Computed values

Within r²SCAN+rVV10, Sr2RhBiN in P4/mmm is found to have an interband ε2 (3 eV) of 6.0 and an interband ε2 (5 eV) of 5.7.